Calculated properties

TlInS2-III (P63/mmc) / GGA-PBEsol / relative energy E_rel (reference: R-3m structure): -2.01 meV/atom
bismuth (P6_3/mmc) / WC (remark: doubtful: it includes the strain energy of another functional's geometry) / relative energy E_rel (reference: R-3m structure): 94.36 meV/atom